As measured, unstrained CdS (P63mc) has a static permittivity of 9.3.
Task: estimate the r²SCAN+D4 result for zinc-blende CdS (F-43m) (+3% biaxial strain in the (001) plane).
Answer: low-frequency dielectric constant 9.2

Q: What does PBE0 give for NbFeSb (niobium iron antimonide) (F4̄3m)?
A: The computed direct gap Eg,dir is 2.866 eV.

Task: estimate the GW (G0W0 from LDA) result for ZrSnS3Se (P3m1).
Answer: computed band gap 0.78 eV

Task: estimate the PBE+D3(BJ) result for TiHf₃Se₈ (C2/m).
Answer: density of states N(E) averaged over approximately EF ± 0.4 eV 0.182 states/eV per atom

Q: What does GGA-PBE give for ScAlO₃ (scandium aluminate) (R32)?
A: The electron effective mass is 1.86 m₀.

Q: What does PET-MAD-S 1.6 (machine-learned potential) give for VHf₂N₃ (P3̄m1)?
A: The E_form is -1.68 eV per atom.

Task: estimate the GGA-PBE result for MoReAg₂O₆ (R3̄).
Answer: volume per atom 11.9 Å^3/atom

Q: What does PBE+D3(BJ) give for TaHfVSe₆ (P3m1) ((0001) in-plane biaxial strain of +1.5%)?
A: The net spin moment is 0.12 μ_B/atom.

Q: What does PET-OMAD-S (machine-learned potential) give for HgCd₄S₅ (P3m1) (-1.6% strain applied along the [0001] axis)?
A: The strain energy Es is 1.217 meV/atom and the uniaxial tensile stress (negative in compression) is -0.990 GPa.

As measured, unstrained GeO2 (rutile, P42/mnm) has a band gap of 4.68 eV.
Task: estimate the HSE06@PBE result for rutile germania (+0.8% strain applied along the [100] axis).
Answer: computed band gap 2.94 eV

Task: estimate the AM05 result for KNa2Cl3 (Immm) (+2% uniaxial strain along [100]).
Answer: strain energy Es 0.915 meV/atom and uniaxial tensile stress (negative in compression) 0.553 GPa

Task: estimate the PBEsol+D3(BJ) result for ZnMgSe₂ (P3m1) (+1.6% biaxial strain parallel to (0001), zero out-of-plane strain).
Answer: lowest ω_opt(Γ) (< 0 if imaginary) 54.43 cm^-1